DFT results

| Crystal | Symmetry | Functional | Calculated band gap [eV] |
|---|---|---|---|
| PdCs₃Br₅ | P4/mbm | HSE06 | 2.89 |
| Li2CuO2 | Immm | HSE06 | 3.47 |
| AlAcI | P3̄m1 | HSE06 | 0.00 |
| TiInAg₃Te₄ | P4̄3m | r2SCAN+rVV10 | 1.31 |
| Pd₃IrLa₆ | P2₁/c | r²SCAN | 0.00 |
| VIn₃F₆ | Pnnm | HSE06 | 2.07 |
| BiYRb₂O₄ | P2/m | r²SCAN | 2.28 |
| GaBa₄N | C2/m | r2SCAN+rVV10 | 0.00 |
| CrTe₂I | C2/m | HSE06 | 0.90 |
| InPd₉Mn₂ | P4/mmm | r²SCAN | 0.00 |
| Ta₂NaTe₄ | C2/m | r2SCAN+rVV10 | 0.00 |
| IrSrLiH₆ | F4̄3m | r²SCAN | 3.79 |
| BiGeF7 | P21 | HSE06 | 6.23 |
| SbS₂ | C2/m | HSE06 | 1.35 |
| Cr3O8 | C2/m | HSE06 | 2.05 |
| NpCe₂Na₃Se₆ | C2/m | HSE06 | 1.93 |